| compound | system | functional | remark | interlayer binding energy Eb per interface [meV/Å²] |
|---|---|---|---|---|
| 5-layer MoS2 with AbA BcB AbA BcB AbA stacking | site order: bottom to top, uppercase = anion | r²SCAN+rVV10 | not checked against measurements | 22.13 |